DFT results

Q: What does GGA-PBE give for VFe2Sn (I4/mmm) (+1.5% biaxial strain in the (100) plane)?
A: The density of states within about 0.4 eV of the Fermi energy is 0.783 states/eV per atom, the maximum local spin moment is 1.528 μB, the energy relative to the unstrained structure is 5.238 meV atom⁻¹ and the average in-plane stress (tensile positive) is 4.084 GPa.

Task: estimate the r²SCAN result for Hf3CN2 (P2_1/m) (+2% biaxial strain in the (001) plane, other dimensions held).
Answer: density of states within about 0.4 eV of the Fermi energy 0.250 states/eV per atom, energy relative to the unstrained structure 18.23 meV atom⁻¹ and average in-plane stress (tensile positive) 12.15 GPa

Task: estimate the r²SCAN result for NbTi3O8 (Pmm2) (+2.4% biaxial strain in the (010) plane) (remark: doubtful).
Answer: density of states within about 0.4 eV of the Fermi energy 0.320 states/eV per atom

Q: What does GGA-PBEsol give for Cu2CoSnTe4 (C2)?
A: The density of states within about 0.4 eV of the Fermi energy is 0.572 states/eV per atom and the maximum local spin moment is 1.682 μB.

Q: What does GGA-PBE give for Ta6AsP5 (P-62m) (+3% uniaxial strain along [0001])?
A: The density of states within about 0.4 eV of the Fermi energy is 0.303 states/eV per atom.

Task: estimate the GGA-PBEsol result for CuRh2O4 (Fd-3m) (+1.5% uniaxial strain along [110], other dimensions held) (remark: doubtful).
Answer: density of states within about 0.4 eV of the Fermi energy 0.645 states/eV per atom, electron spin polarization in an energy window around EF -28.29 % and uniaxial normal stress (compression negative) 3.516 GPa

Q: What does GFN1-xTB (tight binding) give for Mo3ReS8 (Imm2) (+2% biaxial strain in the (001) plane, other dimensions held) (remark: doubtful: it relaxed to a cell whose proportions differ from the given one's by over 8%)?
A: The density of states within about 0.4 eV of the Fermi energy is 0.225 states/eV per atom, the energy relative to the unstrained structure is 4.880 meV atom⁻¹ and the average in-plane stress (tensile positive) is 2.068 GPa.

Task: estimate the revPBE result for MgZn4O8 (F-43m) (on the lattice of MgMn4O8) (remark: doubtful).
Answer: density of states within about 0.4 eV of the Fermi energy 1.138 states/eV per atom

Q: What does GGA-PBE give for Co4Pt2TiNiAl8 (Imm2) (+3% biaxial strain in the (001) plane)?
A: The density of states within about 0.4 eV of the Fermi energy is 0.555 states/eV per atom, the energy relative to the unstrained structure is 16.37 meV atom⁻¹ and the average in-plane stress (tensile positive) is 6.336 GPa.

Q: What does r²SCAN give for HfWTi2O8 (Imm2) (-2.4% uniaxial strain along [010]) (remark: doubtful: the average over energy may be far from the value at the Fermi level itself, and can even change the other way)?
A: The density of states within about 0.4 eV of the Fermi energy is 0.284 states/eV per atom and the electron spin polarization in an energy window around EF is 71.58 %.

Q: What does LDA give for AlB5N4P2 (P3m1)?
A: The density of states within about 0.4 eV of the Fermi energy is 0.119 states/eV per atom.

Task: estimate the GGA-PBE result for Al4HfTiC5 (R3m).
Answer: density of states within about 0.4 eV of the Fermi energy 0.168 states/eV per atom